Computed values

We ran r²SCAN on HSE06 geometries on a complex of a substitutional Zr impurity at the Al site and a substitutional S impurity at the N site in 2H-aluminium nitride (charge -1, spin 1/2, about C1 symmetry, nucleus: Al with 4 N at 1.82 to 1.91 Å, 3.12 Å from the atom with the most spin) (remark: the ground state is unsure; the isotropic part lacks core polarization) and found that its isotropic hyperfine parameter a for ²⁷Al is 10.1 MHz and its ²⁷Al anisotropic hyperfine constant b (A∥ = a + 2b) is 1.07 MHz.
When a complex of an Al-site vacancy and a substitutional Ga impurity at the Al site in theta-aluminum(III) oxide (charge -2, spin 1/2, on the Al site with 4 O at a mean 1.77 Å and the Al site with 4 O at a mean 1.77 Å, about C1 symmetry, nucleus: Al with 6 O at 1.84 to 1.97 Å, part of the defect, 3.54 Å from the atom with the most spin) is calculated with HSE06 (remark: the isotropic part lacks core polarization), the isotropic hyperfine parameter a for ²⁷Al is -0.33 MHz and the ²⁷Al anisotropic hyperfine constant b (A∥ = a + 2b) is 0.44 MHz.